First-principles data

Crystal & Space group & Functional & Result \\
\hline
rhombohedral LiO2 & #166 & r²SCAN & ρ_calc 2.39 g/cm^3; signed distance to the hull of all other phases (positive above) 44 meV per atom; cohesive energy Ec 3.38 eV/atom; total DOS at the Fermi energy 0.27 per eV per atom \\
Cd4AlPTe4 & P21 & r²SCAN+rVV10 & ρ_calc 5.40 g/cm^3; signed distance to the hull of all other phases (positive above) 34 meV per atom; cohesive energy Ec 2.79 eV/atom \\